First-principles data

[r²SCAN] CsLuCl2Br2 (R3m), at 0.5 GPa: a = 5.052 Å, lattice parameter c = 26.90 Å, density = 4.512 g/cc, avg. NN distance rNN = 2.859 Å, minimum first-shell distance around Lu = 2.560 Å, longest Lu–neighbour distance in the first coordination sphere = 2.967 Å
[GGA-PBEsol] orthorhombic Fe5SbAs3 (Imm2): a = 3.727 Å, lattice parameter b = 9.733 Å, lattice parameter c = 6.864 Å, density = 8.346 g/cc, avg. NN distance rNN = 2.382 Å, minimum first-shell distance around Sb = 2.489 Å
[r²SCAN] monoclinic Ni3Ag2In (C2), at a pressure of 5 GPa: a = 8.317 Å, lattice parameter b = 4.510 Å, lattice parameter c = 5.187 Å, density = 10.16 g/cc, avg. NN distance rNN = 2.577 Å, minimum first-shell distance around Ni = 2.534 Å
[r²SCAN] trigonal CV2 (P-3m1): a = 2.877 Å, lattice parameter c = 4.502 Å, density = 5.861 g/cc, avg. NN distance rNN = 2.017 Å, minimum first-shell distance around C = 2.017 Å, longest C–neighbour distance in the first coordination sphere = 2.017 Å; vs measured: a = 2.9, c = 4.587 Å (Mo2C type), density 5.75 g/cm³ (Mo2C type, x-ray)
[r²SCAN] trigonal Hf2NiCu3AlGa (P3m1), (0001) biaxial strain, ε = +2.25%: a = 4.232 Å, lattice parameter c = 15.60 Å, density = 9.647 g/cc, avg. NN distance rNN = 2.533 Å, minimum first-shell distance around Ga = 2.509 Å, longest Ga–neighbour distance in the first coordination sphere = 2.575 Å
[HSE] chalcopyrite magnesium germanium phosphide, at a pressure of 6 GPa: a = 5.654 Å, lattice parameter c = 10.23 Å, density = 3.228 g/cc, avg. NN distance rNN = 2.328 Å, minimum first-shell distance around P = 2.281 Å, longest P–neighbour distance in the first coordination sphere = 2.472 Å; vs measured: MgGeP2 (sphalerite, F-43m) at ambient pressure: density 2.92 g/cm³ (298 K, X-ray)
[r²SCAN] hexagonal Cu7Ag (P-6m2): a = 5.195 Å, lattice parameter c = 4.205 Å, density = 9.340 g/cc, avg. NN distance rNN = 2.547 Å, minimum first-shell distance around Cu = 2.499 Å, longest Cu–neighbour distance in the first coordination sphere = 2.696 Å
[r²SCAN] tetragonal Mo4Ru5Al (P4/mmm): a = 2.826 Å, lattice parameter c = 17.99 Å, density = 10.59 g/cc, avg. NN distance rNN = 2.671 Å
[GGA-PBEsol] Gd3Ag3Si2Ge (P-62m): a = 7.009 Å, lattice parameter c = 4.216 Å, density = 8.556 g/cc, avg. NN distance rNN = 2.762 Å
[r²SCAN+rVV10] hexagonal boron nitride (BN) (P-6m2), uniaxially strained by +3% along [1-100]: a = 2.555 Å, lattice parameter c = 6.451 Å, density = 2.302 g/cc, avg. NN distance rNN = 1.453 Å, minimum first-shell distance around N = 1.453 Å, longest N–neighbour distance in the first coordination sphere = 1.480 Å; vs measured: unstrained BN (cubic, F-43m): density 3.48 g/cm³ (theoretical full density); unstrained BN (α, hexagonal, P-6m2): a = 2.504, c = 6.661 Å
[r²SCAN] triclinic Co2PdSe4 (P-1), C2/m-type ordering: a = 3.563 Å, lattice parameter b = 6.135 Å, lattice parameter c = 6.629 Å, density = 7.230 g/cc, avg. NN distance rNN = 2.400 Å
[r²SCAN] tetragonal Fr2CuCl5 (P4/mmm): a = 7.300 Å, lattice parameter c = 5.148 Å, density = 4.157 g/cc, avg. NN distance rNN = 2.664 Å, minimum first-shell distance around Cl = 2.287 Å, longest Cl–neighbour distance in the first coordination sphere = 2.574 Å